hybrid DFT (HSE06) predicts that As on Si's site next to C on Si's site in alpha-quartz SiO2 (space group P3221) (charge 0, spin 1/2, about C1 symmetry, nucleus: O with 1 Si at 1.62 Å and 1 As at 1.73 Å, 1.73 Å from the atom with the most spin, the higher in isotropic coupling's size of 2 such) (remark: this charge is never the stable one) has a smallest-magnitude principal value of the ¹⁷O hyperfine tensor of -13.0 MHz, an intermediate-magnitude principal value of the ¹⁷O hyperfine tensor of -13.1 MHz, a principal component of A(¹⁷O) with the largest absolute value of -38.6 MHz and a core-polarization contribution to the ¹⁷O isotropic hyperfine coupling constant of 6.09 MHz.
hybrid DFT (HSE06) gives interstitial H next to interstitial O in monoclinic ZrO2 (space group P21/c) (charge 0, spin 1/2, about C1 symmetry, nucleus: O with 1 O at 2.04 Å, 3 Zr at 2.20 to 2.22 Å and 1 H at 2.31 Å, with the most spin) (remark: this charge is never the stable one) a smallest-magnitude principal value of the ¹⁷O hyperfine tensor of 64.1 MHz, an intermediate-magnitude principal value of the ¹⁷O hyperfine tensor of 64.5 MHz, a principal component of A(¹⁷O) with the largest absolute value of -272 MHz and a core-polarization contribution to the ¹⁷O isotropic hyperfine coupling constant of 97.5 MHz.
hybrid DFT (HSE06) predicts that La on Zr's site in HfZrO4 (space group Pc) (polar orthorhombic phase, Hf and Zr in alternate (001) planes, charge 0, spin 1/2, about C1 symmetry, nucleus: O with 2 Zr at 2.03 to 2.18 Å and 1 Hf at 2.13 Å, 4.56 Å from the atom with the most spin) (remark: a lower, rearranged state exists) has a smallest-magnitude principal value of the ¹⁷O hyperfine tensor of 0.40 MHz, an intermediate-magnitude principal value of the ¹⁷O hyperfine tensor of 0.50 MHz, a principal component of A(¹⁷O) with the largest absolute value of -8.08 MHz and a core-polarization contribution to the ¹⁷O isotropic hyperfine coupling constant of 2.30 MHz.
hybrid DFT (HSE06) gives N on O's site in wurtzite ZnO (space group P63mc) (charge 0, spin 1/2, about Cs symmetry, nucleus: O with 4 Zn at 1.96 to 1.98 Å, 3.27 Å from the atom with the most spin, mean of 2 alike) (remark: its structure isn't quite that of the measured centre) a smallest-magnitude principal value of the ¹⁷O hyperfine tensor of -1.18 MHz, an intermediate-magnitude principal value of the ¹⁷O hyperfine tensor of 2.17 MHz, a principal component of A(¹⁷O) with the largest absolute value of 2.41 MHz and a core-polarization contribution to the ¹⁷O isotropic hyperfine coupling constant of 0.64 MHz.
hybrid DFT (HSE06) gives Mg on Hf's site next to interstitial H in monoclinic HfO2 (space group P21/c) (charge 0, spin 1/2, about C1 symmetry, nucleus: O with 3 Hf at 2.08 to 2.15 Å and 1 O at 2.34 Å, 2.34 Å from the atom with the most spin) (remark: this charge is never the stable one) a smallest-magnitude principal value of the ¹⁷O hyperfine tensor of -1.31 MHz, an intermediate-magnitude principal value of the ¹⁷O hyperfine tensor of -2.13 MHz, a principal component of A(¹⁷O) with the largest absolute value of -119 MHz and a core-polarization contribution to the ¹⁷O isotropic hyperfine coupling constant of 33.2 MHz.
hybrid DFT (HSE06) gives a nitrogen atom occupying an oxygen lattice site in θ-Al2O3 (charge 0, spin 1/2, on the O site with 3 Al at a mean 1.79 Å, about Cs symmetry, nucleus: O with 3 Al at 1.75 to 1.87 Å, 2.85 Å from the atom with the most spin, mean of 2 alike) a smallest-magnitude principal value of the ¹⁷O hyperfine tensor of 0.11 MHz, an intermediate-magnitude principal value of the ¹⁷O hyperfine tensor of 0.13 MHz, a principal component of A(¹⁷O) with the largest absolute value of -6.68 MHz and a core-polarization contribution to the ¹⁷O isotropic hyperfine coupling constant of 1.57 MHz.
hybrid DFT (HSE06) predicts that antisite zinc on the gallium sublattice in monoclinic InGaZnO4 (indium gallium zinc oxide) (space group P2/m) (Ga and Zn ordered in rows, charge +1, spin 1, about Cs symmetry, nucleus: O with 2 Ga at 1.91 to 2.15 Å and 2 Zn at 1.97 to 2.01 Å, 2.61 Å from the atom with the most spin, mean of 2 alike) has a smallest-magnitude principal value of the ¹⁷O hyperfine tensor of 0.01 MHz, an intermediate-magnitude principal value of the ¹⁷O hyperfine tensor of 0.14 MHz, a principal component of A(¹⁷O) with the largest absolute value of -21.7 MHz and a core-polarization contribution to the ¹⁷O isotropic hyperfine coupling constant of 6.13 MHz.
hybrid DFT (HSE06) predicts that S on O's site in bixbyite In2O3 (space group Ia-3) (charge +3, spin 1/2, about C1 symmetry, nucleus: O with 4 In at 2.20 to 2.26 Å, 2.78 Å from the atom with the most spin) (remark: this charge is never the stable one) has a smallest-magnitude principal value of the ¹⁷O hyperfine tensor of 1.62 MHz, an intermediate-magnitude principal value of the ¹⁷O hyperfine tensor of 1.64 MHz, a principal component of A(¹⁷O) with the largest absolute value of -63.0 MHz and a core-polarization contribution to the ¹⁷O isotropic hyperfine coupling constant of 18.9 MHz.
hybrid DFT (HSE06) predicts that a phosphorus atom occupying a silicon lattice site in zircon-type HfSiO4 (charge -2, spin 1/2, about C1 symmetry, nucleus: O with 2 Hf at 1.93 to 2.01 Å, 2.62 Å from the atom with the most spin) (remark: this charge is never the stable one) has a smallest-magnitude principal value of the ¹⁷O hyperfine tensor of -28.0 MHz, an intermediate-magnitude principal value of the ¹⁷O hyperfine tensor of -28.3 MHz, a principal component of A(¹⁷O) with the largest absolute value of -37.4 MHz and a core-polarization contribution to the ¹⁷O isotropic hyperfine coupling constant of 1.74 MHz.